{"compound": "tetragonal ordered AlP₀.₂₅As₀.₇₅", "space_group": "P4̄m2, tetragonal", "method": "revM06", "calculated VBM–CBM gap [eV]": 3.22}